First-principles data

Q: What does r2SCAN meta-GGA give for PuAlSiH (P-6m2, no. 187)?
A: The Al–H nearest-neighbor distance is 2.08 angstrom, the Al–Si nearest-neighbor distance is 2.41 angstrom and the Pu–H nearest-neighbor distance is 2.41 angstrom.

Task: estimate the r2SCAN+rVV10 result for CsNa2PuI6 (R3, no. 146).
Answer: Pu–I nearest-neighbor distance 3.11 angstrom, Na–I nearest-neighbor distance 3.15 angstrom and Cs–I nearest-neighbor distance 3.68 angstrom

Q: What does r2SCAN meta-GGA give for GdCu6 (Pnma, no. 62)?
A: The shortest Cu–Cu bond length is 2.42 angstrom and the Gd–Cu nearest-neighbor distance is 2.84 angstrom.

Task: estimate the r2SCAN+rVV10 result for Ag5Br8 (C2/m).
Answer: Ag–Br nearest-neighbor distance 2.63 angstrom